First-principles data

At the CCSD(T)//ωB97X-D3(BJ) level, the reaction RuO2F2(g) + e⁻ → RuOF2⁺(g) + O⁻(g) + e⁻ (remark: not checked against measurements; some of this molecule's thresholds have a large triples correction; a ground state's spin is unsure) shows a thermochemical reaction threshold ΔE(0 K) of 13.09 eV.